compound; case; functional; remark; ¹⁷O isotropic hfcc [MHz]; smallest-magnitude principal value of the ¹⁷O hyperfine tensor [MHz]; intermediate-magnitude ¹⁷O A-tensor principal component [MHz]; ¹⁷O hyperfine principal value (largest in magnitude) [MHz]
a-InGaZnO4; "O atom (neighbours Zn at 1.87 Å (which has 4 O), Zn at 2.01 Å (4 O), Zn at 2.07 Å (6 O), In at 2.14 Å (6 O); 2.59 Å from the defect) at interstitial H (charge 0; as H on metal; nearest metals Zn at 1.9 Å, In at 2.7 Å, Ga at 2.9 Å, Ga at 3.2 Å and In at 3.2 Å)"; DFT-r2SCAN; "a learned potential made the glass; the structure isn't a minimum in HSE06; this form is never the stable one in HSE06"; -16.1; -7.4; -7.5; -33.6